First-principles data

* Na₂US₃ (010) surface in C2/m, no. 12, 11.9 Å film: r2SCAN meta-GGA (remark: doubtful: it includes the strain energy of another functional's geometry) surface energy per unit area 1.07 J/m2
* Sr₄SbBr₅ (100) surface in C2/m, no. 12, 9.2 Å film: optB86b-vdW (remark: doubtful: it includes the strain energy of another functional's geometry) surface energy per unit area 0.24 J/m2